Mn8Ca5Sr3O24 (Pm, no. 6) | r²SCAN | net magnetization: 0.00 μB/atom
MnLiSe2 (P-31m, no. 162) | r²SCAN | net magnetization: 1.00 μB/atom